Calculated properties

Formula; System; Theory; Remark; Result
substrate-free HfO₂ film 3 cation layers thick, cut parallel to the (110) plane of the monoclinic P21/c crystal; pristine surface; one-shot HSE06 on r²SCAN+rVV10 orbitals and geometries; "this method missed its lab check; it may have no barrier to the lower form; only metastable; the k-mesh can miss a band edge"; "ionisation potential from the bulk valence band maximum at the higher-vacuum-level face 6.86 eV; bulk-based ionization potential (IP) of the surface with lower E_vac 6.75 eV"
a free-standing (110) film of 3 cation layers cut from monoclinic (P21/c) ZrO2; bare; HSE06 on r²SCAN+rVV10 geometries; "this method missed its lab check; the k-mesh can miss a band edge"; "ionisation potential from the bulk valence band maximum at the higher-vacuum-level face 6.73 eV; bulk-based ionization potential (IP) of the surface with lower E_vac 6.61 eV"
unsupported (101) slab of rutile TiO₂ (space group P42/mnm) containing 6 cation layers; 2×1 cell, with 1 × (O replaced by 2 F) on each face per 50 Å² cell; one-shot HSE06 on r²SCAN+rVV10 orbitals and geometries; "this method missed its lab check; the k-mesh can miss a band edge"; mean bulk-based ionization potential (IP) of the top and bottom surfaces 8.34 eV
vacuum-separated Hf₀.₅Zr₀.₅O₂ (001) slab containing 2 cation planes and constructed from the tetragonal structure (space group P42/nmc); hkl relative to a 3.6 Å × 3.6 Å × 5.2 Å cell, alternating Hf and Zr cation planes, each surface covered with 2 H₂O per 26 Å² cell; r²SCAN+rVV10; "not checked against measurements; the film left that phase as it relaxed, and what it became depends on the search; sensitive to the arrangement of H; the k-mesh can miss a band edge"; "energy from the valence band maximum to the vacuum level (average of both surfaces) 5.71 eV; electron affinity χ (two-surface average) 0.89 eV; theoretical bandgap energy (counting any surface states) 4.83 eV"
free-standing wurtzite (P6_3mc) AlN(0001) slab with 4 cation layers; OH⁻/H⁺ adsorbed on the positive/negative polar surface, 3 of each per 2×2 supercell of area 33 Å²; one-shot HSE06 on r²SCAN+rVV10 orbitals and geometries; "not checked against measurements; sensitive to the arrangement of H; the k-mesh can miss a band edge"; "ionization energy at the positive polar face 5.46 eV; ionisation potential at the negatively polarised face 4.22 eV; electron affinity of the positive polar surface 2.05 eV; EA of the negatively polarized surface 0.81 eV; theoretical bandgap energy (counting any surface states) 3.41 eV"
substrate-free ZrO₂ film 6 cation layers thick, cut parallel to the (1̄11) plane of the monoclinic P21/c crystal; bare, doped with 1 Ge for Zr per 44 Å² cell, dopants in the second cation layer; r²SCAN+rVV10; "not checked against measurements; the k-mesh can miss a band edge"; "ionization potential (IP) at the face nearest the dopants 6.77 eV; VBM depth below the far-side vacuum level 6.85 eV; electron affinity (E_vac − EC), near-dopant face 2.89 eV; far-side electron affinity 2.97 eV; theoretical bandgap energy (counting any surface states) 3.88 eV"
a free-standing (0001) film of 10 cation layers cut from α (corundum, R-3c) Ga2O3; indexed on a 5.0 × 5.0 × 13.4 Å cell, bare; one-shot HSE06 on r²SCAN+rVV10 orbitals and geometries; "this method missed its lab check; the k-mesh can miss a band edge"; mean bulk-based ionization potential (IP) of the top and bottom surfaces 7.99 eV